formula; system; theory; minimum I-Cu distance between adsorbate I and surface Cu [Å]
EtI adsorbed on bare Cu(111); coverage 1.14 per nm², intact; rev-vdW-DF2; 2.76